Simulation summary

- Ar at the (10-11)[1-210] symmetric tilt grain boundary of hcp Ru, substituting for Ru 2.3 Å from the boundary plane, one solute atom per 0.66 nm²: r2SCAN meta-GGA (remark: this method missed its lab check) segregation energy ΔE_seg from a bulk Ru substitutional site (negative if bound) -0.96 eV